Simulation summary

The (312) surface of Zr6PtSn [Pm-3] was studied in DFT (r2SCAN), where its surface energy σ equals 1.75 J m⁻².

Within DFT (r2SCAN), a (112) slab of CuNi<sub>12</sub>Ge<sub>3</sub> [P4/mmm] is found to have a surface energy σ of 2.02 J m⁻².